[r²SCAN] LaMgNi2Ge2 (space group P-3m1): phonon-limited resistivity at 300 K along the best direction = 38.64 μΩ cm